Crystal; Symmetry; Theory; ΔHf [eV per atom]
chalcopyrite AgAlS2; I-42d; PET-MAD-S 1.6 (machine-learned potential); -0.93